Calculated properties

[DFT (r2SCAN)] polar orthorhombic zirconia, P-on-O substitution, on the 4a site with 3 Zr + 1 O neighbours at a mean 2.23 Å: distance between P and its nearest neighbor Zr in the -1 charge state = 2.37 Å, distance of the P atom from the lattice site, charge -1 = 0.62 Å